Calculated properties

Calculations on Sb4 Si1 Te7 (space group P-3m1, no. 164) (+1.2% isotropic strain within the (0001) plane) with HSE12s yield a calculated band gap of 0.4 eV. Calculations on MgNa2SnS4 (space group P-42m) with GGA-PBEsol yield a mean atomic volume of 26 Å³/atom.